LiGdS₂ (space group R3̄m, rhombohedral) | DFT-HSE06 | theoretical bandgap: 2.83 eV
SrPdTl₂ (space group Cmcm, orthorhombic) | DFT-r2SCAN | theoretical bandgap: 0.00 eV
Na2Pb(BO3)2 (space group R-3) | DFT-HSE06 | theoretical bandgap: 3.18 eV
Lu₂MnCo₂ (space group Immm, orthorhombic) | DFT-r2SCAN | theoretical bandgap: 0.00 eV
Li2ZnSiTe4 (space group I-42m) | DFT-HSE06 | theoretical bandgap: 1.84 eV
Nd4AsTe3 (space group Cmmm) | r2SCAN+rVV10 (remark: 4f levels left out) | theoretical bandgap: 0.00 eV
RbPt₄O₈ (space group R3̄m, rhombohedral) | DFT-HSE06 | theoretical bandgap: 0.00 eV
CsMgScS₃ (space group Cmcm, orthorhombic) | DFT-HSE06 | theoretical bandgap: 3.31 eV